formula	space group	functional	calculated E_g (direct) [eV]
InSbOF5	C2/m	HSE06@PBE	1.787